DFT results

When Li2VAlO4 (lithium vanadium aluminum oxide) (#59) is calculated with DFT (PBEsol), the total magnetic moment per atom is 0.25 μB/atom.

When a (001)-oriented rock-salt manganese(II) oxide surface (#225) (8.9 Å thick) is calculated with DFT-LDA (remark: not the ground state), the total magnetic moment per atom is 2.44 μB/atom.

When the (010) surface of MnFeP2 (manganese iron phosphide) (#31) (10.4 Å thick) is calculated with DFT (PBEsol), the total magnetic moment per atom is 0.48 μB/atom.

We ran revPBE on the (111) surface of Co (Fm-3m) (10.2 Å film) and found that its total magnetic moment per atom is 1.73 μB/atom.

We ran WC on a (10-10) film of intermetallic CrFe2 (around 10 Å thick, {211} surface in the parent cubic setting, substitutional Ru on the outermost Fe sites) (remark: doubtful) and found that its total magnetic moment per atom is 0.65 μB/atom.

When a (101)-oriented L10 NiFe surface (10.1 Å thick) is calculated with DFT (PBE), the total magnetic moment per atom is 1.64 μB/atom.

We ran DFT-LDA on TiVP2S6 (#5) (remark: doubtful) and found that its total magnetic moment per atom is 0.10 μB/atom.

We ran r2SCAN meta-GGA on CoAgCu (P3m1) (remark: not the ground state) and found that its total magnetic moment per atom is 0.61 μB/atom.